With r²SCAN, we obtain for Mg8 Ni1 Pt2 (Immm) an optical absorption per unit volume of a small spherical particle in water between 400 and 700 nm of 20 μm²/μm³ and an optical absorption per unit volume of a small spherical particle in water between 700 and 1350 nm of 4.2 μm²/μm³.
Calculations on Cu1 La2 Pt3 Zn4 (P-4m2) with r²SCAN yield an optical absorption per unit volume of a small spherical particle in water between 400 and 700 nm of 22 μm²/μm³ and an optical absorption per unit volume of a small spherical particle in water between 700 and 1350 nm of 4.8 μm²/μm³.
Calculations on La3 Nb1 Sb5 (P6_3/mcm) with r2SCAN+rVV10 yield an optical absorption per unit volume of a small spherical particle in water between 400 and 700 nm of 13 μm²/μm³ and an optical absorption per unit volume of a small spherical particle in water between 700 and 1350 nm of 4.8 μm²/μm³.
Calculations on HfZrZn2 (Fm-3m) with r²SCAN yield an optical absorption per unit volume of a small spherical particle in water between 400 and 700 nm of 13 μm²/μm³ and an optical absorption per unit volume of a small spherical particle in water between 700 and 1350 nm of 4.3 μm²/μm³.
With r²SCAN, we obtain for Ba1 In1 Pd1 Zn1 (R3m) an optical absorption per unit volume of a small spherical particle in water between 400 and 700 nm of 34 μm²/μm³ and an optical absorption per unit volume of a small spherical particle in water between 700 and 1350 nm of 5.4 μm²/μm³.
Calculations on Ga1 In1 N2 Zr4 (P-6m2) with r²SCAN yield an optical absorption per unit volume of a small spherical particle in water between 400 and 700 nm of 14 μm²/μm³ and an optical absorption per unit volume of a small spherical particle in water between 700 and 1350 nm of 5.1 μm²/μm³.
Calculations on Mn4 Nb1 Ti1 (R3m) with r²SCAN yield an optical absorption per unit volume of a small spherical particle in water between 400 and 700 nm of 11 μm²/μm³ and an optical absorption per unit volume of a small spherical particle in water between 700 and 1350 nm of 3.6 μm²/μm³.
Calculations on W2MnFe3 (P63/mmc) with r²SCAN yield an optical absorption per unit volume of a small spherical particle in water between 400 and 700 nm of 10 μm²/μm³ and an optical absorption per unit volume of a small spherical particle in water between 700 and 1350 nm of 2.7 μm²/μm³.